Computed values

zinc-blende AlP (F-43m), Br substituting for P, 6.25% Br / r²SCAN / lattice parameter along the a axis 5.500 Å / doped-site bond distance d_avg, averaged over the 4 nearest neighbours 2.777 Å / change in average atomic volume 1.196 %
ZnV2O4 (I41/amd), Sn substituting for V, 1 in 8 / vdW-DF2 (remark: doubtful) / substitution energy 3.63 eV
inverse trirutile WV2O6, P_O defect (site 1 of 2), 1 of 24 replaced / r²SCAN / substitution energy 7.14 eV
PrNi4Cd (F-43m), Hg substituting for Cd, 1 in 4 / SevenNet-l3i5 (machine-learned potential) / substitution energy 0.37 eV
Rh2NiGe(110) slab (Fm-3m), film thickness 4.2 Å / GGA-PBEsol (remark: doubtful) / electron spin polarization in an energy window around E_F -50.14 %
SrAgCu2(11-20) slab (R3m), film thickness 4.3 Å / GGA-PBEsol / surface energy 0.93 J/m²
gamma-InSe (R3m) / rVV10 / lattice parameter along the a axis 4.130 Å / c-axis length 25.00 Å [measured: a = 4, c = 24.946 Å (γ-3R, single crystal)]
Ba6RhPd2Au (R3) / r²SCAN / N(E) within ~0.4 eV of E_F 0.589 states/eV per atom
MnPt5(100) slab (Cmmm), film thickness 7.7 Å / GGA-PBEsol / theoretical bandgap 0.00 eV
Nb2Pt9Al (P4/mmm), neutral V_Pt defect (site 3 of 4), 24-site supercell, all Δμ = 0 relative to the elemental phases / PET-OMAD-S (machine-learned potential) / defect formation energy 2.03 eV
Ti4Pt3 (R-3), neutral V_Ti defect (site 2 of 3), 28-site supercell / HSE / N(E) within ~0.4 eV of E_F 0.668 states/eV per atom
ZrTaIr2 (P4/mmm) / HSE / N(E) within ~0.4 eV of E_F 0.517 states/eV per atom